First-principles data

With mBJ, we obtain for rhombohedral As2 Na4 Zn1 (R-3m) a theoretical energy gap of 1.80 eV.